DFT results

We ran r²SCAN+rVV10//rev-vdW-DF2 on acac ligand detachment from Ir(acac)3* to give Ir(acac)2* + acac* on Ir(111) with B preadsorbed at 23.0 × 10¹⁴ atoms/cm² (1.61 nm² cell, acac: acetylacetonate) (remark: the same calculation in rev-vdW-DF2 missed its lab check on clean surfaces' barriers; the layer has a lower arrangement that the search missed; the search may have missed a lower arrangement of the layer; the path may rise further; only an estimate, as no saddle converged) and found that its reaction barrier measured from the adsorbed reactant is 1.72 eV and its E$_{TS}$ − E(gas-phase reactant) is -0.51 eV.

We ran rev-vdW-DF2 on the reaction Rh(MeCp)(chd)* → Rh(cyclo[CH2CHCHCHCHCH])(MeCp)* + H* on Rh(111) precovered with 7.6 O per nm² (1.57 nm² cell, chd: 1,3-cyclohexadiene) (remark: this method missed its lab check on clean surfaces' barriers; includes a transfer of charge that depends on the cell, and is probably overstated; the layer has a lower arrangement that the search missed; the layer rearranges into a higher form than its reference, and a lower one may exist; the search may have missed a lower arrangement of the layer) and found that its reaction barrier measured from the adsorbed reactant is 0.62 eV.

We ran RPBE//rev-vdW-DF2 on the elementary step CH$_3$NCH$_2$* → CH$_3$NCH* + H* at the Co/Si-terminated (110) surface of CoSi$_2$ and found that its reaction barrier measured from the adsorbed reactant is 0.70 eV and its E$_{TS}$ − E(gas-phase reactant) is -0.42 eV.

We ran optB88-vdW//rev-vdW-DF2 on the CHCCH* fragmentation step giving CHC* + CH* on a HfN(100) slab with an Hf/N mixed termination (remark: the same calculation in rev-vdW-DF2 missed its lab check; the saddle is mainly another motion than the bond's breaking) and found that its reaction barrier measured from the adsorbed reactant is 2.29 eV.

When CH$_3$CHCHC* → CH$_3$CCHC* + H* on θ-CuAl$_2$(101) (Al/Cu-terminated) is calculated with r²SCAN+rVV10//rev-vdW-DF2 (remark: the same calculation in rev-vdW-DF2 missed its lab check; the surface itself rearranges), the reaction barrier measured from the adsorbed reactant is 1.13 eV.

When the reaction WO(C2H5)F3* → WOF3* + C2H5* on W(110) is calculated with r²SCAN+rVV10//rev-vdW-DF2 (remark: the same calculation in rev-vdW-DF2 missed its lab check), the reaction barrier measured from the adsorbed reactant is 0.68 eV.

We ran optB88-vdW//rev-vdW-DF2 on the splitting of adsorbed Ta(CH$_3$) into adsorbed Ta(CH$_2$) and one hydrogen adatom on the nitrogen-terminated (10$\bar{1}$1) plane of epsilon-phase TaN (remark: the same calculation in rev-vdW-DF2 missed its lab check) and found that its reaction barrier measured from the adsorbed reactant is 0.46 eV.

We ran r²SCAN+rVV10//rev-vdW-DF2 on SiI$_2$OH* → SiI$_2$* + OH* on the Mo/Si-terminated tetragonal MoSi$_2$(110) surface (remark: the same calculation in rev-vdW-DF2 missed its lab check) and found that its reaction barrier measured from the adsorbed reactant is 1.06 eV.